{"formula": "Ti at the Σ17 (410)[001] symmetric tilt grain boundary in fcc Cu", "case": "one solute atom per 0.79 nm²", "xc": "r2SCAN meta-GGA", "remark": "only its sign was checked against measurements", "Rice-Wang change in the work of separation per solute atom (negative if embrittling) (solute left where the cleavage finds it) [eV]": 0.99, "change in the work of separation per area (solute left where the cleavage finds it) [J/m²]": 0.20}
{"formula": "O at the Σ17 (530)/[001] STGB of body-centered cubic Mo", "case": "one solute atom per 0.87 nm²", "xc": "r2SCAN meta-GGA", "remark": "only its sign was checked against measurements", "Rice-Wang change in the work of separation per solute atom (negative if embrittling) (solute at its most stable site on either fracture surface) [eV]": -2.32, "change in the work of separation per area (solute at its most stable site on either fracture surface) [J/m²]": -0.43}
{"formula": "B replacing Si at the (110) twin boundary in NiSi with the MnP structure", "case": "one solute atom per 0.68 nm²", "xc": "GGA-PBEsol", "remark": "not checked against measurements; the fracture surfaces are metastable", "Rice-Wang change in the work of separation per solute atom (negative if embrittling) (solute at its most stable site on either fracture surface) [eV]": -0.28}
{"formula": "P at the Σ5 (001) twist grain boundary in fcc Ir", "case": "one solute atom per 0.74 nm²", "xc": "RPBE", "remark": "only its sign in r2SCAN was checked against measurements", "Rice-Wang change in the work of separation per solute atom (negative if embrittling) (solute at its most stable site on either fracture surface) [eV]": -2.58}
{"formula": "H at the (11-23)[1-100] symmetric tilt grain boundary in hcp Ru", "case": "one solute atom per 0.83 nm²", "xc": "GGA-PBEsol", "remark": "only its sign in r2SCAN was checked against measurements", "Rice-Wang change in the work of separation per solute atom (negative if embrittling) (solute at its most stable site on either fracture surface) [eV]": -0.68}
{"formula": "boron at the Σ9 (221)[11̄0] symmetric tilt grain boundary in fcc rhodium", "case": "one solute atom per 0.87 nm²", "xc": "r2SCAN meta-GGA", "remark": "only its sign was checked against measurements; the host has moments that may be an artifact", "Rice-Wang change in the work of separation per solute atom (negative if embrittling) (solute left where the cleavage finds it) [eV]": 0.46, "change in the work of separation per area (solute left where the cleavage finds it) [J/m²]": 0.09}
{"formula": "Cu substituting for Mo at the coincidence interface of tetragonal MoSi₂(110) with Ti-terminated TiN(111)", "case": "one solute atom per 0.71 nm², matched at 4:9 surface cells, rotated by 0.1°, TiN strained by 0.9% and 0.6%", "xc": "GGA-PBEsol", "remark": "the same calculation in r2SCAN missed its lab check; an idealized interface, with no sites tried inside the TiN; the conductor would break within itself first", "Rice-Wang change in the work of separation per solute atom (negative if embrittling) (solute on the MoSi2 fracture surface) [eV]": -0.74}
{"formula": "Ti substituting for Al at the (211) twin boundary in θ-CuAl₂", "case": "one solute atom per 0.74 nm²", "xc": "GGA-PBEsol", "remark": "not checked against measurements", "Rice-Wang change in the work of separation per solute atom (negative if embrittling) (solute at its most stable site on either fracture surface) [eV]": 0.54}